First-principles data

r²SCAN gives a neutral Br vacancy in EuBrI (space group Pnma) (24-atom cell) a net spin moment of the cell of 57 μB and a largest spin moment on one atom of 6.656 μB.

r²SCAN predicts that GeMoSi (100) (space group P4/nmm) (3.4 Å thick film) has a surface energy of 1.99 J/m².